Computed values

Hf3C2 [R-3m]
functional: r2SCAN meta-GGA
elastic constant (C11): 391 GPa
elastic constant (C12): 84.5 GPa
elastic constant (C13): 64.1 GPa
elastic constant (C33): 340 GPa
elastic constant (C44): 35.7 GPa
elastic constant (C14): -33.3 GPa